Computed values

Si(100)-(2×1):Cl with one Cl on each dimer atom, etch step Cl(g) → Cl (on the site's own Si), with the surface's Ge-Si (the named bond) parted (the first reaction of Cl• near the Si-Ge back bond of (*Ge)(*Si)SiCl2; once the site has reacted with 1 Cl2; Ge in place of one of the site's Si neighbours), periodic surface cell, 1.18 nm² in area by RPBE//r²SCAN+rVV10 (remark: not checked against measurements; includes the strain of a crowded layer; without the halogen atom's spin-orbit coupling) => binding energy of the reactant on the surface before reaction (negative if bound) -0.23 eV
silanol-terminated SiO₂(101) in the α-cristobalite structure, αOH = 4.9 OH/nm² (single silanols only), reaction O-WF5* + Si2H6 → O-WHF4* + SiH2(SiH3)F (ligand swap with a co-reactant; following O-H* + WF6 → O-WF5* + HF; the grafted W is bonded to one O of the surface), slab model with a 1.63 nm² lateral cell by rev-vdW-DF2//r²SCAN+rVV10 (remark: not checked against measurements) => pre-reaction adsorption energy, negative when bound -0.32 eV, E_rxn (separated products vs. separated reactants) 0.57 eV, reaction energy from separated reactants to separated products, best site found 0.55 eV, pre-desorption reaction energy, from separated reactants to adsorbed products 0.19 eV, E_des (product) 0.38 eV